DFT results

DFT (PBE) predicts that CdO₇Si₂Sn (space group #5) has a D_calc of 4.865 g/cm3, an average nearest-neighbor distance ⟨d_NN⟩ of 1.733 angstrom, a lattice parameter a of 6.856 angstrom, a cell length b of 8.640 angstrom, a cell length c of 4.714 angstrom and an interaxial angle β in the conventional cell of 102.6 deg.